single gas-phase pair of neutral B and Pt atoms, lowest-energy electronic solution found, head-on encounter, energy as E_CM / scalar-relativistic CCSD(T) (remark: not checked against measurements; lacks spin-orbit coupling, which matters here) / minimum internuclear distance at a collision energy of 1 eV: 1.326 Å / minimum internuclear distance at a collision energy of 3 eV: 1.285 Å / minimum internuclear distance at a collision energy of 10 eV: 1.185 Å / minimum internuclear distance at a collision energy of 30 eV: 1.033 Å / minimum internuclear distance at a collision energy of 100 eV: 0.828 Å
single gas-phase pair of neutral Ti and Sr atoms, lowest-energy electronic solution found, head-on encounter, energy as E_CM / scalar-relativistic CCSD(T) (remark: not checked against measurements; less sure, as one determinant describes the pair poorly) / minimum internuclear distance at a collision energy of 1 eV: 2.594 Å / minimum internuclear distance at a collision energy of 3 eV: 2.048 Å
single gas-phase pair of neutral P and W atoms, lowest-energy electronic solution found, head-on encounter, energy as E_CM / scalar-relativistic MP2 (remark: not checked against measurements; lacks spin-orbit coupling, which matters here; less sure, as one determinant describes the pair poorly) / minimum internuclear distance at a collision energy of 100 eV: 1.040 Å
single gas-phase pair of neutral Pd and Ta atoms, lowest-energy electronic solution found, head-on encounter, energy as E_CM / scalar-relativistic Hartree-Fock (remark: not checked against measurements) / minimum internuclear distance at a collision energy of 300 eV: 0.950 Å / minimum internuclear distance at a collision energy of 1000 eV: 0.721 Å / minimum internuclear distance at a collision energy of 3000 eV: 0.532 Å
single gas-phase pair of neutral S and Ca atoms, lowest-energy electronic solution found, head-on encounter, energy as E_CM / scalar-relativistic CCSD(T) (remark: not checked against measurements; less sure, as one determinant describes the pair poorly) / minimum internuclear distance at a collision energy of 30 eV: 1.238 Å
free pair of neutral aluminum atoms, lowest-energy electronic solution found, head-on encounter, energy as E_CM / scalar-relativistic MP2 (remark: not checked against measurements) / minimum internuclear distance at a collision energy of 1000 eV: 0.3669 Å / minimum internuclear distance at a collision energy of 3000 eV: 0.2257 Å
an isolated pair of neutral C and Rh atoms, lowest electronic state found, head-on collision, by centre-of-mass energy / scalar-relativistic PBE0 (remark: not checked against measurements) / minimum internuclear distance at a collision energy of 1000 eV: 0.4053 Å / minimum internuclear distance at a collision energy of 3000 eV: 0.2616 Å
an isolated pair of neutral Rb and Ta atoms, lowest electronic state found, head-on collision, by centre-of-mass energy / scalar-relativistic PBE0 (remark: not checked against measurements) / minimum internuclear distance at a collision energy of 300 eV: 0.934 Å / minimum internuclear distance at a collision energy of 1000 eV: 0.688 Å / minimum internuclear distance at a collision energy of 3000 eV: 0.508 Å